First-principles data

r2SCAN meta-GGA predicts that MgCdS$_2$ in R-3m has a density of 4.40 g/cm³, an energy above competing phases of 62 meV/atom and a cohesive energy of 3.35 eV/atom.
r2SCAN+rVV10 predicts that the (110) facet of alpha-silver antimony sulfide in C2/c has a surface energy of 0.5 J/m2.